{"compound": "amorphous indium gallium oxide with an atomic In:Ga ratio of 3:1", "system": "O atom (bonded to 2 In and 1 Ga at 1.83 to 2.10 Å), no defects, quench #7", "method": "HSE06 on r2SCAN geometries", "remark": "such values missed their lab check; a learned potential made the glass", "quadrupole coupling C_Q of ¹⁷O [MHz]": 5.34}
{"compound": "α-Ga₂O₃", "space_group": "#167", "system": "Mn_Ga, charge state +1, 3 unpaired electrons, free-carrier scattering neglected, directionally averaged", "method": "HSE06 (partly with r2SCAN force constants) + T-matrix and Boltzmann transport", "remark": "the same calculation in r2SCAN missed its lab check on dopants that give free carriers; the defect's scattering is probably a little low; leaves out scattering by the defect's spin or reorientation", "lattice thermal conductivity at 300 K (1e17 defects/cm³) [W/(m K)]": 14.7, "lattice thermal conductivity at 300 K (1e18 defects/cm³) [W/(m K)]": 14.7, "lattice thermal conductivity at 300 K (1e19 defects/cm³) [W/(m K)]": 14.6, "lattice thermal conductivity at 300 K (1e20 defects/cm³) [W/(m K)]": 14.2, "lattice thermal conductivity at 300 K (1e21 defects/cm³) [W/(m K)]": 11.3}
{"compound": "initially bare β-Si3N4(10-10), then modified (added HF: 6.8 per nm²)", "system": "recoil ejection of SiF2 from the surface, 13.9 eV center-of-mass recoil of SiF₂ along the outward normal, with its Si atom 2.26 Å below the highest atom and 2 Si-N bonds to the substrate, cell area 1.32 nm², T = 0 K, one trajectory", "method": "r2SCAN molecular dynamics", "kinetic energy of the SiF2 along the normal (at 8.44 fs) [eV]": 11.66, "kinetic energy of the SiF2 along the normal (at 17.39 fs) [eV]": 8.00, "kinetic energy of the SiF2 along the normal (at 30.89 fs) [eV]": 3.71, "kinetic energy of the SiF2 along the normal (at 50.39 fs) [eV]": 1.15, "kinetic energy of the SiF2 along the normal (at 80.39 fs) [eV]": 0.85, "kinetic energy of the SiF2 along the normal (at 113.39 fs) [eV]": 0.84}
{"compound": "2×1-reconstructed clean Ge(001)", "system": "reaction SiHCl3(g) → SiCl3* + H* (dissociative adsorption; SiCl3 goes to the Sn atom and H to the Ge atom) at neighbouring atoms of two dimers in one row (bare Ge and bare Sn), 2.56 nm² surface cell", "method": "transition-state theory on r2SCAN+rVV10", "remark": "this method missed its lab check on barriers", "log10 of the rate of crossing the barrier in s⁻¹ (from the gas at 1 Torr, per free site, 300 °C)": -1.4, "log10 of the rate of crossing the barrier in s⁻¹ (from the gas at 1 Torr, per free site, 400 °C)": -1.0, "log10 of the rate of crossing the barrier in s⁻¹ (from the gas at 1 Torr, per free site, 500 °C)": -0.7, "log10 of the rate constant of crossing the barrier in s⁻¹ (from the adsorbed state, 300 °C)": 6.4, "log10 of the rate constant of crossing the barrier in s⁻¹ (from the adsorbed state, 400 °C)": 7.2, "log10 of the rate constant of crossing the barrier in s⁻¹ (from the adsorbed state, 500 °C)": 7.8}
{"compound": "(101) face of alpha-cristobalite SiO₂ carrying 4.9 hydroxyls per square nanometre as single silanols", "system": "surface O atom (bonded to Si, and to Cr of the adsorbate; 0.1 Å above the adsorbate-free surface's top heavy atom) beside the adsorbed product of the step O-CrO2Cl* + H2O → O-CrO2(OH)* + HCl (earlier: CrO2Cl2 binds at O-H and loses Cl as HCl), θ = 0.61 nm⁻²", "method": "PBEsol ΔSCF on r2SCAN+rVV10 geometries", "remark": "its lab check passed, but had no case like this; the product may have lower forms", "core-level O 1s binding energy (from the vacuum level of the adsorbate-free surface, calibrated to one measured line) [eV]": 537.63, "core-level O 1s binding-energy shift (relative to the substrate's own line) [eV]": -0.31}
{"compound": "GaN(10-10), with one OH on each top Ga and one H on each top N, after replacing 2.0 OH per nm² by F", "system": "0.99 nm² cell", "method": "r2SCAN+rVV10", "remark": "from a provisional projection", "mean ICOHP of the intact back bonds to N before the modification (surface Ga bonded to 1 F of the added atoms) [eV]": -5.52, "mean ICOHP of the intact back bonds to N after the modification (surface Ga bonded to 1 F of the added atoms) [eV]": -5.64}
{"compound": "gaseous POF3", "system": "name: phosphoryl fluoride", "method": "binary-encounter-Bethe (BEB) theory on Hartree-Fock orbitals with an ωB97M-V threshold", "remark": "this method missed its lab check", "peak total electron-impact ionization cross section [Å²]": 6.12}
{"compound": "zinc-blende CdTe", "space_group": "#216", "system": "Pb_Cd, M_tot = 1 μ_B at q = +1, M_tot = 0 μ_B at q = 0", "method": "DD-r2SCAN", "remark": "such values missed their lab check", "relaxation energy (charge +1, from the geometry of charge 0) [eV]": 0.20, "Huang Rhys factor (charge +1, from the geometry of charge 0)": 16, "effective phonon energy (charge +1, along the +1/0 configuration coordinate) [meV]": 12, "relaxation energy (charge 0, from the geometry of charge +1) [eV]": 0.23, "Huang Rhys factor (charge 0, from the geometry of charge +1)": 17, "effective phonon energy (charge 0, along the +1/0 configuration coordinate) [meV]": 12}
{"compound": "the reactant complex of the gas-phase protolysis Ga(CH3)(NH2)2 + NH3 → Ga(NH2)3 + CH4", "system": "singlet", "method": "ωB97X-D3(BJ)", "entropy at 298 K and 1 bar relative to the separated reactants [J/(mol K)]": -144.2, "total Hirshfeld charge on the first reactant's atoms [e]": -0.25}
{"compound": "HfO2", "space_group": "Pca21", "system": "Si on Hf's site next to a vacancy of O, charge 0, at a 3-fold site of O, C1 symmetry, atom: the defect's Si, with 3 O as neighbours", "method": "PBEsol at r2SCAN's lattice", "single-atom (Einstein) wavenumber (stiffest axis, with all other atoms held) [cm-1]": 424}
{"compound": "monoclinic O₂Zr", "system": "Hg_Zr, charge -1, spin 1/2, about C1 symmetry, nucleus: Zr with 7 O at 2.01 to 2.33 Å, 4.67 Å from the atom with the most spin", "method": "HSE06", "remark": "this charge is never the stable one", "net f spin on the atom (in its PAW sphere) [electrons]": 0.001}
{"compound": "α-Al₂O₃", "space_group": "#167", "system": "V_O-Y_Al associate, energetically preferred configuration in each charge state", "method": "r2SCAN", "remark": "the supercell may bias an open shell's anisotropy; not checked against measurements", "lowest principal value of the elastic dipole (positive if it expands the crystal) (charge +1, Fermi level at the valence band top) [eV]": 12.2, "middle principal value of the elastic dipole (positive if it expands the crystal) (charge +1, Fermi level at the valence band top) [eV]": 15.7, "highest principal value of the elastic dipole (positive if it expands the crystal) (charge +1, Fermi level at the valence band top) [eV]": 18.2}
{"compound": "Al₃Pt₂", "space_group": "#164", "system": "free-standing 0.63 nm thick (01-12) film, 9 atomic layers thick, [21̄1̄0] transport direction, T = 300 K", "method": "PBEsol on rescaled r2SCAN geometries", "remark": "not checked against measurements", "ballistic conductance per width [G₀/nm]": 4.48, "ballistic conductance per cross-sectional area [×10¹⁵ S/m²]": 0.548, "ratio to the bulk's ballistic conductance per area": 1.13, "ratio to the bulk's conductivity (at the same constant relaxation time)": 0.795}
{"compound": "gaseous La(NMe2)3⁺", "system": "doublet, cation of: tris(dimethylamido)lanthanum", "method": "ωB97X-D3(BJ)", "Hirshfeld charge on the La atom [e]": 0.98, "least positive Hirshfeld charge on one dimethylamido ligand [e]": -0.15, "most positive Hirshfeld charge on one dimethylamido ligand [e]": 0.32, "Hirshfeld spin population on the La atom": 0.02, "lowest Hirshfeld spin population on one dimethylamido ligand": 0.01, "highest Hirshfeld spin population on one dimethylamido ligand": 0.96}
{"compound": "diamond-cubic Ge", "space_group": "Fd-3m", "system": "N on Ge's site next to Sn on Ge's site, in its lowest form at each charge", "method": "HSE06", "transition level above valence band (+1/0) [eV]": 0.28, "pressure coefficient of the transition level's height above the valence band (+1/0) [meV/GPa]": 13, "pressure coefficient of the transition level's depth below the conduction band (+1/0) [meV/GPa]": 38}
{"compound": "amorphous SiO2 with one OH group to six Si (modelled as Si36O75H6)", "system": "one NO molecule, at one cell's lowest site, centred 3.19 Å from the nearest atom of the undisturbed glass, closest contact N to O 2.99 Å", "method": "r2SCAN+rVV10", "remark": "not checked against measurements; the glass is a bond-switching model; the search can miss sites where the gas takes an electron or reacts", "solution energy (from the free gas, negative if bound) [eV]": -0.34, "zero-point correction to the solution energy [eV]": 0.02}
{"compound": "amorphous In-Ga-Zn oxide (In:Ga:Zn = 2:3:1)", "system": "In atom (bonded to 6 O at 2.10 to 2.47 Å), defect-free, quenched sample 8", "method": "HSE06 on r2SCAN geometries", "remark": "such values missed their lab check, which had only other elements; a learned potential made the glass", "quadrupole coupling C_Q of ¹¹⁵In [MHz]": 237}
{"compound": "4H-SiC", "space_group": "P63mc", "system": "As on Si's site next to a vacancy of Si, in its lowest form at each charge", "method": "r2SCAN", "remark": "the spin is unsure; not checked against measurements", "lowest principal value of the elastic dipole (positive if it expands the crystal) (charge -1, Fermi level at the valence band top) [eV]": 4.1, "middle principal value of the elastic dipole (positive if it expands the crystal) (charge -1, Fermi level at the valence band top) [eV]": 5.6, "highest principal value of the elastic dipole (positive if it expands the crystal) (charge -1, Fermi level at the valence band top) [eV]": 11.2}
{"compound": "V_O near the SiO₂/4H-SiC(112̄0) interface", "system": "5.0 Å into the amorphous SiO2 from interface 1, total charge 0, reaction: Si-Si + H2 → Si-H + H-Si", "method": "HSE06 + transition-state theory with a kT/h prefactor", "remark": "one path at one site in one model; not checked against measurements", "log10 of the zero-point-corrected forward rate per second (at 125 °C)": -11.8, "log10 of the zero-point-corrected forward rate per second (at 400 °C)": -1.5, "log10 of the zero-point-corrected reverse rate per second (at 125 °C)": -24.2, "log10 of the zero-point-corrected reverse rate per second (at 400 °C)": -8.8}
{"compound": "amorphous oxide with a metal composition of In:Ga:Zn = 1:3:6", "system": "O atom (bonded to 1 In, 1 Ga and 2 Zn; 2.71 Å from the defect) at interstitial H (charge -1; as H on metal; nearest metals Ga at 1.6 Å, Ga at 2.0 Å, Ga at 2.9 Å, In at 3.0 Å and Zn at 3.3 Å)", "method": "r2SCAN", "remark": "such values missed their lab check; a learned potential made the glass; usually not the lowest form at this charge", "quadrupole coupling C_Q of ¹⁷O [MHz]": 2.78, "field-gradient asymmetry η": 0.80}
{"compound": "the gas-phase ligand exchange PtF6 + SiH2I2 → PtF5I + SiH2FI", "method": "ωB97X-D3(BJ)", "Pt-F distance (reacting bond in the first reactant) [Å]": 1.82, "Pt-F Mayer bond order (reacting bond in the first reactant)": 0.93, "Hirshfeld charge on the Pt in the first reactant [e]": 1.05, "Si-I distance (reacting bond in the second reactant) [Å]": 2.41, "Si-I Mayer bond order (reacting bond in the second reactant)": 1.18, "Hirshfeld charge on the Si in the second reactant [e]": 0.24}
{"compound": "amorphous In-Ga-Zn oxide (In:Ga:Zn = 1:2:1)", "system": "O atom (bonded to 1 In, 2 Ga and 1 Zn; 2.94 Å from the defect) at an O vacancy (charge 0; the missing O was bonded to 1 In and 2 Ga; nearest metals Ga at 1.5 Å, Ga at 1.6 Å, In at 2.3 Å, Zn at 2.9 Å and Zn at 2.9 Å)", "method": "r2SCAN", "remark": "not checked against measurements; a learned potential made the glass; with the core hole its sign may differ", "initial-state O 1s binding-energy shift (relative to its element's mean in the defect-free film) [eV]": 0.56, "initial-state O 1s binding-energy shift (relative to the same atom without the defect) [eV]": -0.13}
{"compound": "gas-phase dissociation Pt(CO)2(PMe3) → Pt(CO)(PMe3) + CO", "method": "PBE0-D3(BJ)//ωB97X-D3(BJ)", "remark": "not checked against measurements", "bond dissociation energy at 0 K [eV]": 1.14}
{"compound": "bare AlN(10-10)", "system": "Si atom (in H7NSi3; bonded to 3 H and N) of reacted trisilylamine (split into H7NSi3 (on N) and 2 × H (on Al)), coverage 1.08 per nm²", "method": "HSE06 ΔSCF on r2SCAN+rVV10 geometries", "remark": "not checked against measurements; other products may be lower", "core-level Si 2p3/2 binding-energy shift (relative to Si bonded to 3 H and N in gaseous SiH3(NSi2H6)) [eV]": -0.85}
{"compound": "solute Ni atom at the [11̄0] symmetric tilt CSL boundary Σ27(115) in fcc Cu", "system": "substitutional at the most open Cu site, one solute per 1.00 nm²", "method": "r2SCAN", "remark": "this method missed its lab check", "segregation energy from a substitutional site in bulk Cu (negative if bound) [eV]": 0.11}
{"compound": "an Al vacancy near the interface of Si3N4 on the polar faces of Al0.25Ga0.75N", "system": "5.8 Å into the Al0.25Ga0.75N from interface 1, the metal face, (0001), of Al0.25Ga0.75N against Si3N4, at a site bonded to 4 N", "method": "r2SCAN", "remark": "one site in one model; the defect moves or rebonds away from this site; a broken-symmetry spin state; the same calculation in HSE06 missed its lab check", "effective correlation energy U (charge +2) [eV]": -0.03, "effective correlation energy U (charge +1) [eV]": -1.14}
{"compound": "outward diffusion of B at the Si-terminated MnP-type RhSi(011) surface", "system": "axes b < a < c, 1.3 B atoms/nm², from its most stable site up to 2.15 Å deep to that on the surface", "method": "r2SCAN+rVV10 + harmonic transition-state theory on rescaled rev-vdW-DF2 geometries and vibrations", "remark": "not checked against measurements; metastable, as a structure with a displaced host atom lies lower", "log10 of the rate constant in s⁻¹ (200 °C)": 5.1, "log10 of the rate constant in s⁻¹ (300 °C)": 6.5, "log10 of the rate constant in s⁻¹ (400 °C)": 7.4}
{"compound": "formation of CHOH* and O* from HCOOH* on the Rh(111) slab with Cp preadsorbed at a surface density of 1.9 nm⁻²", "system": "surface cell area 1.57 nm²", "method": "r2SCAN+rVV10//rev-vdW-DF2", "remark": "the same calculation in rev-vdW-DF2 missed its lab check on clean surfaces' barriers; an adsorbed state may be short-lived; the slab's lower magnetic state isn't used", "activation barrier from the adsorbed reactant [eV]": 0.90}
{"compound": "amorphous oxide with a metal composition of In:Ga:Zn = 2:1:3", "system": "In atom (bonded to 5 O and 1 H; to 6 O without the defect; 1.97 Å from the defect) at an O vacancy holding one H (charge -1; as H on metal; the missing O was bonded to 3 In and 1 Zn; nearest metals In at 2.0 Å, In at 2.1 Å, Zn at 2.4 Å, Zn at 3.2 Å and Zn at 3.2 Å)", "method": "HSE06 on r2SCAN geometries", "remark": "such values missed their lab check, which had only other elements; a learned potential made the glass; it may ionize in a larger cell; metals trap two of the electrons, and in HSE06 such forms are almost never as stable as charge +1; includes a lasting rearrangement of the glass", "quadrupole coupling C_Q of ¹¹⁵In [MHz]": 120}
{"compound": "amorphous Ta₃N₅ network", "system": "reaction Ta-N + NH3 → Ta-NH2 + H-N of one molecule with one Ta-N bond, at a 2.08 Å Ta–N bond taken as representative, attacked Ta coordinated to 6 N, leaving N to 4 Ta at angles of 99°, 103° and 110° to the bond, before the molecule approaches", "method": "r2SCAN+rVV10", "remark": "a learned potential made the glass", "Bader charge of the attacked Ta [e]": 2.61, "Bader charge of the leaving N [e]": -1.56}
{"compound": "pseudomorphic Si0.5Ge0.5 on Si(001)", "system": "Ge atom (bonded to 3 Si at 2.40 to 2.69 Å and 1 Ge at 2.45 Å; 3.5 Å from the defect's centre; 4.7 Å into the Si0.5Ge0.5 from the interface) at a Ge vacancy (charge -2; 2.1 Å into the Si0.5Ge0.5 from the interface) in a stack", "method": "PBEsol ΔSCF on HSE06 geometries", "remark": "atoms' shifts narrowly missed their lab check; one small model of the interface", "core-level Ge 2p binding-energy shift (relative to the mean line inside the Si0.5Ge0.5 without the defect) [eV]": -0.77, "initial-state part of the Ge 2p shift (relative to the mean line inside the Si0.5Ge0.5 without the defect) [eV]": -0.69, "final-state (screening) part of the Ge 2p shift (relative to the mean line inside the Si0.5Ge0.5 without the defect) [eV]": -0.08}
{"compound": "monolayer of WSe2", "system": "one impact of a neutral 50 eV Ar atom, incident along the normal, aimed at a point 0.1 Å from the middle of the widest gap between the top atoms, on a line that passes 1.81 Å from Se at the top and 1.94 Å from Se at the top, slab at 0 K, depths below the host's highest atom, negative above it", "method": "r2SCAN molecular dynamics", "remark": "one trajectory, not a mean", "distance from the projectile to its nearest atom (at 23 fs) [Å]": 1.91, "distance from the projectile to its nearest atom (at 28.7 fs) [Å]": 2.07, "distance from the projectile to its nearest atom (at 40.7 fs) [Å]": 1.91, "distance from the projectile to its nearest atom (at 61.7 fs) [Å]": 2.11, "distance from the projectile to its nearest atom (at 80.5 fs) [Å]": 3.30, "distance from the projectile to its nearest atom (at 92.2 fs) [Å]": 4.34}